According to DD-r²SCAN, Ni on Si's site in 3C-SiC (space group F-43m) (net spin 2 μB at charge 0 and 3 μB at charge -1) has a transition level above valence band (0/-1) of 1.06 eV and a transition level below conduction band (0/-1) of 1.55 eV.

According to r²SCAN+rVV10, interstitial C inside the layer in free-standing monolayer 2H-MoS2 (remark: the same atoms are lower as another defect; such values missed their lab check) has a transition level above valence band (+2/+1) of 0.24 eV, a transition level below conduction band (+2/+1) of 1.53 eV, a transition level relative to the vacuum level (+2/+1) of -5.92 eV, a transition level above valence band (+1/0) of 0.09 eV, a transition level below conduction band (+1/0) of 1.68 eV and a transition level relative to the vacuum level (+1/0) of -6.07 eV.

At the DD-RSH-CAM level, N_S in hawleyite (CdS) (remark: this method missed its lab check) shows a transition level above valence band (+3/+2) of 0.59 eV, a transition level below conduction band (+3/+2) of 2.09 eV, a transition level above valence band (0/-1) of 1.14 eV and a transition level below conduction band (0/-1) of 1.54 eV.

At the dielectric-dependent range-separated hybrid r²SCAN level, an interstitial atom of In sitting inside the free-standing InSe monolayer (remark: the defect holds the carrier little better than the perfect sheet does; such values missed their lab check) shows a transition level above valence band (+2/+1) of -0.15 eV, a transition level below conduction band (+2/+1) of 3.33 eV and a transition level relative to the vacuum level (+2/+1) of -7.09 eV.